{"formula": "a-In–Ga–Zn–O with cation ratio In:Ga:Zn = 4:1:1", "case": "In atom (bonded to 5 O; to 6 O without the defect; 3.47 Å from the defect) at interstitial H (charge -1; as H on metal; nearest metals Zn at 1.7 Å, In at 1.9 Å, In at 3.1 Å, Zn at 3.2 Å and In at 3.2 Å)", "xc": "LAK on r2SCAN geometries", "remark": "such values missed their lab check, which had only other elements; a learned potential made the glass; usually not the lowest form at this charge", "indium-115 quadrupolar coupling C_Q [MHz]": 240}
{"formula": "non-crystalline In-Zn oxide of metal composition In:Zn = 2:1", "case": "In atom (bonded to 6 O at 2.17 to 2.29 Å), defect-free, quenched sample 3", "xc": "LAK on r2SCAN geometries", "remark": "such values missed their lab check, which had only other elements; a learned potential made the glass", "indium-115 quadrupolar coupling C_Q [MHz]": 136}
{"formula": "a-In–Ga–Zn–O with cation ratio In:Ga:Zn = 1:2:1", "case": "In atom (bonded to 6 O at 2.18 to 2.28 Å), defect-free, quenched sample 6", "xc": "r2SCAN with semicore states", "remark": "such values missed their lab check, which had only other elements; a learned potential made the glass", "indium-115 quadrupolar coupling C_Q [MHz]": 171}
{"formula": "amorphous In-Ga oxide (In:Ga = 1:1)", "case": "In atom (bonded to 6 O; 3.65 Å from the defect) at an O vacancy with one H 2.1 Å away (charge -1; as H on metal; the missing O was bonded to 2 In and 1 Ga; the metals nearest to the vacant site are Ga at 1.6 Å, In at 2.0 Å, In at 2.2 Å, In at 3.7 Å and Ga at 3.7 Å)", "xc": "r²SCAN", "remark": "such values missed their lab check, which had only other elements; a learned potential made the glass; it may ionize in a larger cell; metals trap two of the electrons, and in HSE06 such forms are almost never as stable as charge +1", "indium-115 quadrupolar coupling C_Q [MHz]": 193, "ηQ": 0.59}
{"formula": "amorphous In-Ga oxide (In:Ga = 3:1)", "case": "In atom (bonded to 5 O at 2.05 to 2.21 Å), defect-free, quenched sample 5", "xc": "LAK on r2SCAN geometries", "remark": "such values missed their lab check, which had only other elements; a learned potential made the glass", "indium-115 quadrupolar coupling C_Q [MHz]": 112}
{"formula": "a-In–Ga–Zn–O with cation ratio In:Ga:Zn = 2:3:1", "case": "In atom (bonded to 6 O at 2.10 to 2.59 Å), defect-free, quenched sample 3", "xc": "LAK on r2SCAN geometries", "remark": "such values missed their lab check, which had only other elements; a learned potential made the glass", "indium-115 quadrupolar coupling C_Q [MHz]": -195}
{"formula": "amorphous In-Ga oxide (In:Ga = 2:1)", "case": "In atom (bonded to 5 O at 2.10 to 2.17 Å), defect-free, quenched sample 4", "xc": "r2SCAN with semicore states", "remark": "such values missed their lab check, which had only other elements; a learned potential made the glass; the sign means little, as η is near 1", "indium-115 quadrupolar coupling C_Q [MHz]": 217}
{"formula": "non-crystalline In-Zn oxide of metal composition In:Zn = 5:1", "case": "In atom (bonded to 6 O at 2.16 to 2.39 Å), defect-free, quenched sample 4", "xc": "r2SCAN with semicore states", "remark": "such values missed their lab check, which had only other elements; a learned potential made the glass", "indium-115 quadrupolar coupling C_Q [MHz]": 171}
{"formula": "a-In–Ga–Zn–O with cation ratio In:Ga:Zn = 1:4:1", "case": "In atom (bonded to 5 O; 3.67 Å from the defect) at an O vacancy holding one H (charge +1; as H on metal; the missing O was bonded to 3 Ga; nearest metals Ga at 1.8 Å, Ga at 2.0 Å, Ga at 2.5 Å, Ga at 3.4 Å and In at 3.6 Å)", "xc": "r²SCAN", "remark": "such values missed their lab check, which had only other elements; a learned potential made the glass", "indium-115 quadrupolar coupling C_Q [MHz]": -304, "ηQ": 0.41}
{"formula": "a-In–Ga–Zn–O with cation ratio In:Ga:Zn = 2:1:1", "case": "In atom (bonded to 5 O; 3.17 Å from the defect) at an O vacancy holding one H (charge -1; as H on metal; the missing O was bonded to 3 In and 1 Zn; nearest metals Zn at 1.7 Å, In at 1.9 Å, In at 2.0 Å, In at 2.4 Å and Ga at 3.7 Å)", "xc": "r²SCAN", "remark": "such values missed their lab check, which had only other elements; a learned potential made the glass; it may ionize in a larger cell; metals trap two of the electrons, and in HSE06 such forms are almost never as stable as charge +1", "indium-115 quadrupolar coupling C_Q [MHz]": -201, "ηQ": 0.38}
{"formula": "amorphous-phase In2O3", "case": "In atom (bonded to 6 O; to 5 O without the defect; 2.98 Å from the defect) at interstitial H (charge -1; as a hydroxyl; nearest metals In at 2.3 Å, In at 2.6 Å, In at 2.7 Å, In at 2.9 Å and In at 3.0 Å)", "xc": "r²SCAN", "remark": "such values missed their lab check, which had only other elements; a learned potential made the glass; metals trap two of the electrons, and in HSE06 such forms are almost never as stable as charge +1; includes a lasting rearrangement of the glass; the sign means little, as η is near 1", "indium-115 quadrupolar coupling C_Q [MHz]": -140, "ηQ": 0.94}
{"formula": "non-crystalline In-Zn oxide of metal composition In:Zn = 1:1", "case": "In atom (bonded to 6 O; 2.66 Å from the defect) at interstitial H (charge +1; as a hydroxyl; nearest metals In at 2.6 Å, Zn at 2.6 Å, In at 2.6 Å, In at 2.7 Å and In at 3.2 Å)", "xc": "LAK on r2SCAN geometries", "remark": "such values missed their lab check, which had only other elements; a learned potential made the glass", "indium-115 quadrupolar coupling C_Q [MHz]": -156}
{"formula": "amorphous In-Ga-Zn oxide (In:Ga:Zn = 3:2:1)", "case": "In atom (bonded to 6 O; 3.85 Å from the defect) at an O vacancy (charge 0; the missing O was bonded to 1 Ga and 3 Zn; nearest metals Zn at 1.6 Å, Ga at 1.7 Å, Zn at 2.3 Å, Zn at 2.5 Å and In at 3.2 Å)", "xc": "HSE06 on r2SCAN geometries", "remark": "such values missed their lab check, which had only other elements; a learned potential made the glass", "indium-115 quadrupolar coupling C_Q [MHz]": 189}
{"formula": "a-In–Ga–Zn–O with cation ratio In:Ga:Zn = 5:1:3", "case": "In atom (bonded to 6 O; 2.62 Å from the defect) at interstitial H (charge +1; as a hydroxyl; nearest metals Ga at 2.5 Å, In at 2.6 Å, In at 2.6 Å, In at 2.9 Å and In at 3.1 Å)", "xc": "HSE06 on r2SCAN geometries", "remark": "such values missed their lab check, which had only other elements; a learned potential made the glass", "indium-115 quadrupolar coupling C_Q [MHz]": -186}
{"formula": "non-crystalline InGaZnO4 formed by cooling at 3 kelvin per picosecond", "case": "In atom (bonded to 5 O at 2.10 to 2.20 Å), defect-free, quenched sample 6", "xc": "LAK on r2SCAN geometries", "remark": "such values missed their lab check, which had only other elements; a learned potential made the glass", "indium-115 quadrupolar coupling C_Q [MHz]": 161}
{"formula": "a-In–Ga–Zn–O with cation ratio In:Ga:Zn = 3:1:1", "case": "In atom (bonded to 5 O; 2.75 Å from the defect) at interstitial H (charge +1; as a hydroxyl; nearest metals Zn at 2.3 Å, Zn at 2.5 Å, In at 2.6 Å, In at 2.8 Å and In at 2.8 Å)", "xc": "HSE06 on r2SCAN geometries", "remark": "such values missed their lab check, which had only other elements; a learned potential made the glass; includes a lasting rearrangement of the glass", "indium-115 quadrupolar coupling C_Q [MHz]": 170}
{"formula": "non-crystalline In-Ga oxide of metal composition In:Ga = 1:2", "case": "In atom (bonded to 5 O at 2.05 to 2.25 Å), defect-free, quenched sample 4", "xc": "LAK on r2SCAN geometries", "remark": "such values missed their lab check, which had only other elements; a learned potential made the glass", "indium-115 quadrupolar coupling C_Q [MHz]": -154}
{"formula": "a-In–Ga–Zn–O with cation ratio In:Ga:Zn = 2:1:3", "case": "In atom (with a share of the trapped electrons; neighbours O at 2.07, 2.24, 2.24 and 2.61 Å; nearest metal Zn at 2.80 Å; 2.66 Å from the defect) at interstitial H (charge -1; as a hydroxyl; nearest metals Zn at 2.5 Å, In at 2.7 Å, Zn at 2.7 Å, Zn at 2.8 Å and In at 3.1 Å)", "xc": "r²SCAN", "remark": "such values missed their lab check, which had only other elements; a learned potential made the glass; metals trap two of the electrons, and in HSE06 such forms are almost never as stable as charge +1; includes a lasting rearrangement of the glass", "indium-115 quadrupolar coupling C_Q [MHz]": -383, "ηQ": 0.13}
{"formula": "a-In–Ga–Zn–O with cation ratio In:Ga:Zn = 10:1:1", "case": "In atom (bonded to 5 O at 2.06 to 2.25 Å), defect-free, quenched sample 6", "xc": "LAK on r2SCAN geometries", "remark": "such values missed their lab check, which had only other elements; a learned potential made the glass", "indium-115 quadrupolar coupling C_Q [MHz]": -221}
{"formula": "a-In–Ga–Zn–O with cation ratio In:Ga:Zn = 2:1:2", "case": "In atom (bonded to 6 O at 2.05 to 2.42 Å), defect-free, quenched sample 7", "xc": "r2SCAN with semicore states", "remark": "such values missed their lab check, which had only other elements; a learned potential made the glass", "indium-115 quadrupolar coupling C_Q [MHz]": -170}
{"formula": "amorphous In-Zn oxide (In:Zn = 1:3)", "case": "In atom (bonded to 5 O; 2.84 Å from the defect) at interstitial H (charge +1; as a hydroxyl; nearest metals Zn at 2.3 Å, Zn at 2.5 Å, In at 2.8 Å, In at 2.8 Å and In at 3.0 Å)", "xc": "r²SCAN", "remark": "such values missed their lab check, which had only other elements; a learned potential made the glass; includes a lasting rearrangement of the glass; the sign means little, as η is near 1", "indium-115 quadrupolar coupling C_Q [MHz]": -191, "ηQ": 0.99}